Calculated properties

r²SCAN+rVV10 with HSE06 band edges gives Cmcm InPO4(010) on P42/mnm TiO2(101) a valence offset (film less substrate) of -0.995 eV and a conduction offset (film less substrate) of 0.158 eV. r²SCAN+rVV10 with HSE06 band edges predicts that the barium fluoride (111)/BaAgSb(0001) interface has a valence offset (film less substrate) of -8.06 eV and a conduction offset (film less substrate) of 0.417 eV. r²SCAN+rVV10 with HSE06 band edges gives monolayer MoTeSe stacked on monolayer platinum ditelluride (remark: this method failed a lab check: barrier for holes) a hole barrier from the lower sheet into the upper of 1.12 eV. r²SCAN+rVV10 predicts that indium phosphide (100) on a Mg$_3$NF$_3$(100) substrate has a work of separation of 0.937 J/m², a shortest distance across of 2.26 Å and an interface dipole of 1.08 eV. r²SCAN+rVV10 predicts that barium chloride (101) on a tin selenide (100) [Pnma] substrate has a work of separation of 0.222 J/m², a shortest distance across of 3.25 Å and an interface dipole of 0.385 eV. r²SCAN+rVV10 gives lanthanum aluminate (11$\bar{2}$0) (rhombohedral perovskite structure) covered by molybdenum(110) (remark: this method failed a lab check: a work of adhesion's change between two substrates) a work of separation of 1.91 J/m², a work of adhesion (at most twice the metal's surface energy) of 1.91 J/m² and a contact angle of 116 degrees. r2SCAN predicts that Mg2Zr2N (space group P-3m1) has an energy of formation of -0.81 eV/atom. r2SCAN gives RaLaFe$_2$O$_5$ (space group #51) an energy of formation of -2.49 eV/atom.